dissociation step *CH3NH2 → *CH3 + *NH2 on the (0001) facet of Ti5Si3 terminated by both Si and Ti; harmonic transition-state theory on RPBE//rev-vdW-DF2 (remark: the program warned about an electronic state); 200 °C forward rate constant, log10(k/s⁻¹): -2.9; 300 °C forward rate constant, log10(k/s⁻¹): -0.2; 400 °C forward rate constant, log10(k/s⁻¹): 1.7; log10 of the site-normalized backward rate constant in s⁻¹ at unit coverages, 300 °C: -13.3; base-10 logarithm of the reactive sticking coefficient at 300 °C: -10.0
unfunctionalized (10-10) face of ZnO in the wurtzite structure, C atom (bonded to H and 2 O, and to O of the surface) of intact adsorbed HCOOH, coverage 0.75 per nm²; HSE06 ΔSCF on r2SCAN+rVV10 geometries (remark: at best metastable, as a reacted form is lower); EB(C 1s) (adsorbate-free surface E_vac = 0, calibrated to one experimental line): 294.07 eV
C14 YOs2 (P63/mmc), (11-20) top surface, current along [0001], single crystal with fully diffuse surfaces; PBEsol + a Boltzmann size-effect model (remark: not checked against measurements; its bulk resistivity comes from a calculation that missed its lab check; the phonons aren't converged; the lattice has imaginary phonons at 295 K in one or more functionals; the mean free path is too short for Boltzmann transport to be reliable); line resistivity at 295 K (5 nm CD, aspect ratio 1): 55.6 μΩ·cm; line resistivity at 295 K (10 nm CD, aspect ratio 1): 51.6 μΩ·cm; line resistivity at 295 K (20 nm CD, aspect ratio 1): 49.7 μΩ·cm
oxygen vacancy with incorporated sulfur near the interface between amorphous HfO2 and the amorphous In2O3 beneath it, 5.4 Å into the amorphous HfO2 from interface 1; r2SCAN meta-GGA (remark: one site in one model; a nearby site is lower; a lower state of another sort isn't counted; a lower structure may be missing; the defect moves or rebonds away from this site; includes a wider rearrangement of the stack; an unsure charge correction; its depth differs with its charge; not checked against measurements); defect passivation reaction energy, orthorhombic S8 chemical-potential reference, exothermic negative, EF at midgap of amorphous In2O3: -3.14 eV; passivation reaction energy (negative if exothermic) from H2S, releasing H2, Fermi level at mid-gap of amorphous In2O3: -2.86 eV
hydrogen-terminated silicon (100)-(2×1) with singly capped dimer atoms, modified by adding 5.1 × 10¹⁴ cm⁻² of HF, recoil ejection of SiF3 from the surface, kick along the outward normal to the group SiF3 as a whole, which has 1 Si-Si bond to the surface and whose Si lies 1.48 Å below the highest atom, 1.18 nm² cell at 0 K; r2SCAN meta-GGA; length of its Si-Si bond to the surface (before the kick): 2.32 Å; average length of the Si-F bonds within the group before the kick: 1.59 angstrom; initial net Bader charge of the group: -0.41 e
amorphous phase of TiSi2O6, reaction Ti-O + NH3 → Ti-NH2 + H-O of one molecule with one Ti-O bond, at one 2.18 Å bond picked for a low product, with the attacked Ti bonded to 6 O, and the leaving O to 3 Ti at angles of 92° and 98° to the bond, at the transition state; r2SCAN+rVV10 (remark: a learned potential made the glass; other bonds change too); net atomic charge on the attacked Ti (Bader): 2.31 e; net atomic charge of the leaving O from Bader analysis: -1.16 e; q_Bader(N of the molecule): -1.38 e; Bader effective charge of the H atom that undergoes transfer: 0.54 e
gas-phase protonolysis of the hfac ligand of Rh(hfac)(CO)2 by HCl, forming RhCl(CO)2 and Hhfac, Hhfac: hexafluoroacetylacetone (enol), hfac: hexafluoroacetylacetonate; ωB97X-D3(BJ); d(Rh-O) for the reacting bond of reactant 1: 2.05 angstrom; Mayer bond order (MBO) of the reactive Rh–O bond in the first reactant: 0.74; Rh Hirshfeld charge (first reactant): 0.25 e; length of the reacting H–Cl bond in the second reactant: 1.28 angstrom; second-reactant Mayer bond order for the H–Cl bond that undergoes reaction: 0.99
alpha-aluminum(III) oxide, Ge-Ge pair (Ge_Al–Ge_Al), charge +1, spin 1/2, about C3 symmetry, nucleus: O with 4 Al at 1.85 to 1.98 Å, 4.14 Å from the atom with the most spin, mean of 3 alike; HSE06 hybrid DFT (remark: this charge is never the stable one); ¹⁷O principal hyperfine coupling constant (smallest in magnitude): -3.63 MHz; oxygen-17 hyperfine interaction tensor eigenvalue with the middle absolute value: -3.73 MHz; ¹⁷O HFC principal value Aii (greatest in magnitude): -5.81 MHz; core-polarisation term of the isotropic ¹⁷O HFCC: 0.42 MHz
WOCl4(g) + 2 Al(CH3)3(g) = W(s) + 2 Al(CH3)Cl2(g) + CO(g) + 3 CH4(g); r2SCAN+rVV10//rev-vdW-DF2 (remark: this method missed its lab check, putting depositions too far uphill); electronic energy change of the reaction, ΔE: -3.17 eV; reaction free energy at 200 °C with each gas at 1 bar: -4.86 eV; reaction free energy at 300 °C with each gas at 1 bar: -5.19 eV; reaction free energy at 400 °C with each gas at 1 bar: -5.53 eV
bond scission in Ta(CH3)2Cl2* to give Ta(CH3)Cl2* and CH3* on the N-terminated ε-TaN(10-11) slab; r2SCAN+rVV10//rev-vdW-DF2 (remark: this method puts whole depositions too far uphill); reaction energy with each species adsorbed separately: -0.65 eV
NbN (P-6m2), Rh on Nb's site; optB86b-vdW on r2SCAN geometries (remark: not checked against measurements); Rh impurity formation energy, referenced to bulk Rh and bulk Nb: 3.72 eV
α-diantimony tritelluride, interstitial O atom (O_i); HSE06 hybrid DFT (remark: an unsure finite-size correction; a lower state may be missing; spin-orbit coupling matters here, and is left out; this method missed its lab check); (0/2-) charge transition level above the VBM: 0.10 eV